First-principles data

Task: estimate the HSE06 result for a neutral vanadium vacancy (10-fold site) in Si8 Ti1 V2 Zr1 [P1] (36-atom supercell, referenced to the pure elements) (remark: doubtful: it includes the strain energy of another functional's geometry).
Answer: formation enthalpy 1.62 eV

Task: estimate the r2SCAN result for neutral Bi on the Li site in Bi2 Li1 O6 Ru1 [P21/c] (40-atom supercell, referenced to the pure elements) (remark: not the ground state).
Answer: formation enthalpy 3.07 eV

Q: What does SevenNet-l3i5 (machine-learned potential) give for a neutral Ba vacancy (site 1 of 2) in Ba2RhNi [R3m] (28-atom cell, from the pure elements)?
A: The formation enthalpy is 1.69 eV.

Q: What does MACE-MPA-0 (machine-learned potential) give for a neutral Ca vacancy in Ca1 Co4 La1 P4 [P4/mmm] (40-atom supercell, referenced to the pure elements)?
A: The formation enthalpy is 2.96 eV.

Task: estimate the HSE06 result for a neutral Rh vacancy (site 1 of 2) in Fe1 Rh3 Sc4 [I4/mmm] (32-atom supercell, referenced to the pure elements) (remark: doubtful: it includes the strain energy of another functional's geometry).
Answer: formation enthalpy 3.81 eV

Task: estimate the r2SCAN result for a neutral C vacancy (next to 4 Ta and 2 Zr) in C4 Ta3 Zr1 [I4/mmm] (32-atom supercell, referenced to the pure elements) (remark: doubtful).
Answer: formation enthalpy 1.00 eV

Q: What does LAK give for a neutral O vacancy (next to 3 Cd and 1 Sn) in Cd1 O2 Sn1 [P1] (24-atom supercell, referenced to the pure elements) (remark: doubtful: it includes the strain energy of another functional's geometry)?
A: The formation enthalpy is 3.85 eV.

Q: What does r2SCAN+SOC give for a neutral Ir vacancy in Al3 Cu2 Ir2 Ru3 [P-1] (30-atom supercell, referenced to the pure elements) (remark: doubtful: it includes the strain energy of another functional's geometry)?
A: The formation enthalpy is 1.51 eV.

Task: estimate the r2SCAN+rVV10 result for a neutral Br vacancy in Br4 Cl2 Mn1 Tl2 [I4/mmm] (36-atom supercell, referenced to the pure elements).
Answer: formation enthalpy 0.80 eV

Q: What does r2SCAN give for a neutral Al vacancy (site 2 of 3) in Al5 Cu1 [P-6m2] (in the copper-rich limit, using a cell of 24 atoms)?
A: The formation enthalpy is 0.50 eV.

Q: What does r2SCAN give for a neutral Y vacancy (site 2 of 2) in CaY2HfP4 [P2/m] (32-atom cell, from the pure elements)?
A: The formation enthalpy is 7.69 eV.

Q: What does r2SCAN give for the neutral S self-interstitial in La1 Ni1 S3 Sc1 [P21/m] (24-atom supercell, referenced to the pure elements)?
A: The formation enthalpy is 0.35 eV.

Q: What does LDA give for a neutral H interstitial in YNi4Cu8 [C2/m] (26-atom cell, from the pure elements) (remark: doubtful: it includes the strain energy of another functional's geometry)?
A: The formation enthalpy is -0.34 eV.

Task: estimate the HSE06 result for a neutral Rh vacancy (next to 1 Co and 6 La) in Co1 La6 Pt1 Rh2 [R3] (30-atom supercell, referenced to the pure elements) (remark: doubtful: it includes the strain energy of another functional's geometry).
Answer: formation enthalpy 1.75 eV

Q: What does AM05 give for the neutral La self-interstitial in B2 Co1 La1 Ru1 [I-4m2] (25-atom supercell, referenced to the pure elements) (remark: doubtful: it includes the strain energy of another functional's geometry)?
A: The formation enthalpy is 3.25 eV.

Q: What does vdW-DF3-opt1 give for neutral vanadium on the Al site in Al1 V3 W2 [P4/mmm] (24-atom supercell, referenced to the pure elements) (remark: doubtful: it includes the strain energy of another functional's geometry)?
A: The formation enthalpy is 0.58 eV.

Task: estimate the HSE06 result for a neutral Te vacancy in Cd7 Se5 Te2 [I-4m2] (28-atom supercell, referenced to the pure elements).
Answer: formation enthalpy 2.75 eV

Task: estimate the optB88-vdW result for a neutral Pt vacancy (site 1 of 2) in In4 Pd5 Pt4 [P-1] (26-atom supercell, referenced to the pure elements) (remark: doubtful: it includes the strain energy of another functional's geometry).
Answer: formation enthalpy 0.69 eV

Q: What does AM05 give for the neutral Pb self-interstitial in Pb4 S2 Se1 Te1 [C2] (32-atom supercell, referenced to the pure elements) (remark: doubtful: it includes the strain energy of another functional's geometry)?
A: The formation enthalpy is 1.80 eV.

Task: estimate the LDA result for a neutral Ca vacancy (3-fold site) in Ca3Ir2B [C2/c] (24-atom cell, from the pure elements) (remark: doubtful: it includes the strain energy of another functional's geometry).
Answer: formation enthalpy 2.99 eV

Task: estimate the r2SCAN result for a neutral Ge interstitial in SnGe4O9 [C2] (28-atom cell, from the pure elements).
Answer: formation enthalpy 1.65 eV

Q: What does r2SCAN give for neutral In on the Se site (next to 2 Cr and 2 In) in Cr1 In2 Se4 [Imma] (28-atom supercell, referenced to the pure elements)?
A: The formation enthalpy is 2.11 eV.

Q: What does PBEsol give for a neutral P vacancy (site 2 of 2) in beta-KP2SbSe6 [P21] (40-atom cell, from the pure elements)?
A: The formation enthalpy is 1.60 eV.

Task: estimate the vdW-DF3-opt2 result for a neutral Ge vacancy (5-fold site) in Ge2 Pt2 Y1 [P4/nmm] (30-atom supercell, referenced to the pure elements) (remark: doubtful: it includes the strain energy of another functional's geometry).
Answer: formation enthalpy 1.53 eV